Simulation summary

compound  system  method  remark  result
Zr substituting for Cu at the (112)[1-10] symmetric tilt grain boundary in θ-CuAl2  substituting on the most compressed Cu site, one solute atom per 0.83 nm²  r²SCAN  not checked against measurements  energy change on moving the solute from a substitutional site in bulk CuAl$_2$ to the segregation site -1.00 eV
Co substituted on the Cu sublattice at the Al-terminated θ-CuAl$_2$(001) ‖ N-terminated WC-type TaN(0001) coincidence interface  solute coverage 1 atom per 1.08 nm², 3:15 coincidence cell, 15° rotation, TaN strained 0.1% and -3.7%  r²SCAN  not checked against measurements; an idealized interface, with no sites tried inside the TaN  E$_{seg}$,min (from a substitutional site in bulk CuAl$_2$, negative if bound) 0.22 eV
Co substituting for Cu at the coincidence interface of Al-terminated θ-CuAl2(001) with Ti(0001)  interfacial solute density of one atom per 1.08 nm², 3:15 surface cells in coincidence at 15°, titanium layer strained by 0.1% and -3.6%  GGA-PBEsol  not checked against measurements; an idealized interface, with no sites tried inside the Ti; the partner has distorted; the interface was relaxed in a higher electronic state  E$_{seg}$,min (from a substitutional site in bulk CuAl$_2$, negative if bound) -0.01 eV
substitutional W (for Cu) at the Al-terminated θ-CuAl$_2$ (001) ‖ TiN (001) coincidence-site interface  solute coverage 1 atom per 0.72 nm², 1:4 coincidence cell, 0° rotation, TiN strained 0.3% and 0.3%  r²SCAN  not checked against measurements; an idealized interface, with no sites tried inside the TiN  E$_{seg}$,min (from a substitutional site in bulk CuAl$_2$, negative if bound) -0.90 eV